Task: estimate the ωB97M-V//r2SCAN+rVV10 result for ZrF4 on hydroxylated α-cristobalite SiO2(101) with 4.9 Q3 silanols per nm² (not dissociated, surface concentration 0.61E14 cm-2) (remark: the same calculation in r2SCAN+rVV10 missed its lab check).
Answer: E_slab+ads − E_slab − E_ads,free -1.59 eV